First-principles data

bixbyite lanthanum(III) oxide, Ar interstitial | r²SCAN with HSE06 band edges (remark: the carriers may be the host's own; a lower state may be missing; a further charge may be stable) | minimum stable charge state -1 e
HfZrO4 (hafnium zirconate) (P-1), Cr interstitial, atomically ordered alloy | DD-RSH-CAM (remark: a lower state may be missing; a charge may not be stable; the carriers may be the host's own; a further charge may be stable; this method missed its lab check) | minimum stable charge state -3 e
Ga3AlP4 (P-43m), Cr replacing Ga, atomically ordered alloy | DD-RSH-CAM (remark: a charge may not be stable; this method missed its lab check) | minimum stable charge state -2 e
MgZnSe2 (P-4m2), As replacing Se, atomically ordered alloy | r²SCAN+rVV10 with HSE06 band edges (remark: a further charge may be stable; this method missed its lab check) | minimum stable charge state -1 e
InAlP2 (P-4m2), Ta replacing In | DD-RSH-CAM (remark: a charge may not be stable) | minimum stable charge state -1 e
MgZn3Se4 (P-43m), Si on Se's site, an ordered alloy | HSE06 hybrid DFT (remark: a further charge may be stable; a charge may not be stable) | minimum stable charge state -2 e
Al4Sb3As (P-43m), F replacing As, atomically ordered alloy | DD-RSH-CAM (remark: a charge may not be stable; a further charge may be stable) | minimum stable charge state -2 e
Ge4Se3S (P-1), Si replacing Se, ordered alloy, Wyckoff position 2i, coordinated by 3 Ge at an average distance of 2.57 Å | HSE06 hybrid DFT (remark: a further charge may be stable) | minimum stable charge state -2 e
galena (lead sulphide), Ge replacing S | DD-RSH-CAM (remark: a lower state may be missing; a further charge may be stable; this method missed its lab check) | minimum stable charge state -2 e
α-As2Te3 (C2/m), Nb on As's site, on the 4i site with 6 Te neighbours at a mean 2.87 Å | r²SCAN+rVV10 with HSE06 band edges (remark: a charge may not be stable; a further charge may be stable; this method missed its lab check) | minimum stable charge state -2 e
sphalerite-type cadmium(II) telluride, Si interstitial | HSE06 hybrid DFT (remark: a lower state may be missing; this method missed its lab check) | minimum stable charge state 0.00 e
1T-hafnium disulphide (P-3m1), Li replacing Hf | r²SCAN+rVV10 with HSE06 band edges (remark: a further charge may be stable) | minimum stable charge state -3 e
cristobalite-like germanium(IV) selenide (I-42d), W interstitial | HSE06 hybrid DFT (remark: a lower state may be missing; a charge may not be stable; a further charge may be stable; this method missed its lab check) | minimum stable charge state -4 e
luzonite Ga3AlAs4, Cr interstitial, atomically ordered alloy | HSE06 hybrid DFT (remark: a lower state may be missing; a further charge may be stable; this method missed its lab check) | minimum stable charge state 0.00 e
Ta3N5 (Cmcm), Re on Ta's site, on the 8f site with 6 N neighbours at a mean 2.09 Å | r²SCAN with HSE06 band edges (remark: a charge may not be stable) | minimum stable charge state -2 e
CuAu-I GaAlAs2, Re replacing Ga, atomically ordered alloy | DD-RSH-CAM | minimum stable charge state -1 e
HfSiO4 (hafnium orthosilicate) (I41/amd), Ag interstitial | r²SCAN with HSE06 band edges (remark: a lower state may be missing; the carriers may be the host's own; a further charge may be stable) | minimum stable charge state -1 e
Al2SbAs (P-4m2), Re replacing Al, atomically ordered alloy | r²SCAN+rVV10 with HSE06 band edges | minimum stable charge state 0.00 e
Al7BN8 (Cm), Ir replacing Al, ordered compound, not a random alloy, Wyckoff site 4b, 4 × N at d_avg = 1.90 Å | DD-RSH-CAM | minimum stable charge state -4 e
ZrSiO4 (zirconium orthosilicate) (I41/amd), Rh replacing Zr | DD-RSH-CAM (remark: the carriers may be the host's own; a charge may not be stable; a further charge may be stable) | minimum stable charge state -3 e
In3AlAs4 (P-43m), Re replacing In, atomically ordered alloy | r²SCAN+rVV10 with HSE06 band edges | minimum stable charge state 0.00 e
InAl7N8 (Cm), Pd replacing In, atomically ordered alloy | r²SCAN with HSE06 band edges (remark: a charge may not be stable) | minimum stable charge state -3 e
cubic zinc(II) selenide, Re replacing Zn | DD-RSH-CAM | minimum stable charge state 0.00 e
YAl3N4 (Cm), Pd replacing Y, atomically ordered alloy | r²SCAN with HSE06 band edges (remark: a charge may not be stable) | minimum stable charge state -3 e